| crystal | symmetry | case | theory | electron band mass [m_e] |
|---|---|---|---|---|
| ScInO3 | R32 | +1% biaxial strain in the (0001) plane | DFT-PBE | 0.34 |